Simulation summary

[revTPSS] MnCoRh6 (P4/mmm), on the lattice of MnCoPt6: net magnetic moment = 0.89 μB per atom
[LDA] PtSSe, free-standing 2D crystal, biaxially strained in plane by +1.2% (remark: doubtful): electron affinity = 4.83 eV
[PET-MAD-S 1.6 (machine-learned potential)] In6As5Sb (Pm): formation energy = -0.34 eV per atom
[r2SCAN] CuPt-ordered GaAlAs2, at p = 0.5 GPa: lowest optical phonon at the zone centre (negative if imaginary) = 68.93 cm⁻¹
[MACE-MPA-0 (machine-learned potential)] tetragonal TaTiC2 (P4/mmm, tetragonal), at p = 5 GPa: volume = 10.5 Å³ per atom
[vdW-DF-C09] orthorhombic LiLaCdSb2 (Pmmm, orthorhombic), at p = 5 GPa: density of states within about 0.2 eV of the Fermi level = 0.361 states/eV per atom
[PBEsol] CoPd2Ni3 (C2), -1% uniaxial strain along [001]: longest distance from Ni to its first shell of neighbours = 2.808 Å, mean transverse strain = 0.381 %
[PBEsol+D3(BJ)] trigonal AlBN2 (P3m1, trigonal), at p = 4 GPa: mean electron effective mass = 0.47 electron masses
[PET-MAD-S 1.6 (machine-learned potential)] Suzuki-type Li6MgCl8: shear modulus (Hill average) = 20.07 GPa, Young's modulus (Hill average) = 49.41 GPa, elastic constant C11 = 53.03 GPa, elastic constant C12 = 19.44 GPa, elastic constant C44 = 22.60 GPa
[rev-vdW-DF2] NiAuSn6Bi2 (C2), -2.25% biaxial strain in the (010) plane, other dimensions held: density of states within about 0.2 eV of the Fermi level = 0.424 states/eV per atom
[HSE06@PBE] rhombohedral GeSi2N4 (R3m, rhombohedral), at p = 5 GPa: calculated band gap = 4.05 eV
[GFN1-xTB (tight binding)] rutile titanium dioxide (P42/mnm, tetragonal), -0.75% isotropic strain within the (001) plane: mean electron effective mass = 1.13 electron masses [observed: unstrained TiO2 (anatase, I41/amd): electron mass = 1 m_e (single crystal)]
[PBE] ZrSnTe4, free-standing 2D crystal, +1.6% uniaxial strain along the shortest lattice vector: density of states within about 0.2 eV of the Fermi level = 0.315 states/eV per atom, energy relative to the unstrained cell = 1.516 meV/atom, uniaxial stress, positive in tension = 0.648 N/m
[PBEsol] tetragonal Na3In (I4/mmm, tetragonal): volume = 28.6 Å³ per atom
[PBEsol] rhombohedral C3Si7 (R3m, rhombohedral): calculated band gap = 0.00 eV
[PBEsol] monoclinic InAlGa2S6 (Cm, monoclinic): volume = 20.0 Å³ per atom